With DFT (PBE), we obtain for ordered Hf0.5Ti0.5GeSi in F222, orthorhombic a density of states within about 0.2 eV of the Fermi level of 0.349 states/eV per atom. With RPBE, we obtain for MgSnP in P4/nmm a density of states within about 0.2 eV of the Fermi level of 0.184 states/eV per atom. With WC, we obtain for BiIn2 in Fm-3m, cubic a density of states within about 0.2 eV of the Fermi level of 0.673 states/eV per atom and a mean Fermi velocity of 5.690 10⁵ m/s. With LAK, we obtain for V3Ge in Pm-3n (on the lattice of V3Sn) a density of states within about 0.2 eV of the Fermi level of 1.196 states/eV per atom. Calculations on TiTaMo2 in Fm-3m, cubic with r2SCAN+SOC yield a density of states within about 0.2 eV of the Fermi level of 1.181 states/eV per atom and a mean Fermi velocity of 4.903 10⁵ m/s. With r2SCAN+SOC, we obtain for WC-type ZrTe (uniaxial strain ∥ [0001]: +2.4%) (remark: doubtful) a density of states within about 0.2 eV of the Fermi level of 0.128 states/eV per atom. Calculations on AlZrC2 in R-3m with PW91 yield a density of states within about 0.2 eV of the Fermi level of 0.583 states/eV per atom and a mean Fermi velocity of 4.348 10⁵ m/s. Calculations on fluorite-type PtAl2 (under biaxial strain of +2.4% in the (110) plane) with DFT (PBE) yield a density of states within about 0.2 eV of the Fermi level of 0.404 states/eV per atom, a mean Fermi velocity of 9.636 10⁵ m/s, an energy relative to the unstrained cell of 9.146 meV/atom and a mean in-plane stress, positive in tension of 2.913 GPa. With DFT (PBE), we obtain for TiAl in P-3m1, trigonal a density of states within about 0.2 eV of the Fermi level of 0.773 states/eV per atom and a mean Fermi velocity of 3.646 10⁵ m/s. Calculations on Nb3Al5 in P4/mmm, tetragonal with DFT (PBE) yield a density of states within about 0.2 eV of the Fermi level of 0.502 states/eV per atom. Calculations on B19 MoPt with DFT (PBE) (remark: doubtful: the average over energy may be far from the value at the Fermi level itself, and can even change the other way) yield a density of states within about 0.2 eV of the Fermi level of 0.758 states/eV per atom. Calculations on HfSnTiN3 in I4mm, tetragonal with DFT-LDA yield a density of states within about 0.2 eV of the Fermi level of 0.359 states/eV per atom.